Calculated properties

Formula & Space group & Method & Mean Bi-site bond distance (CN = 8) [Å] \\
\hline
Ag$_{8}$Bi$_{2}$Sb & #12 & DFT (r2SCAN) & 3.041 \\